When the (100) surface of Zn3SSe2 in Cmc21 (11.7 Å film) is calculated with DFT-PBEsol, the EA is 3.79 eV.
We ran DFT-PBE on a neutral ruthenium-site vacancy in tetragonal BaCuRuAs2 in #119 (25-site supercell) and found that its mean outward NN displacement Δr around the defect is 0.041 Å and its largest displacement magnitude among host-lattice atoms is 0.073 Å.